DFT results

| Compound | System | Method | Mean bond length from In to Cl [Å] | Mean bond length from In to hydroxide [Å] | Mean bond length from In to water [Å] | Number of hydrogen bonds donated to the outer waters | Number of hydrogen bonds accepted from the outer waters |
|---|---|---|---|---|---|---|---|
| aqueous [InCl2(OH)(H2O)3] | octahedral, singlet | B3LYP-D4/C-PCM with 12 explicit outer waters | 2.516 | 2.122 | 2.269 | 7 | 5 |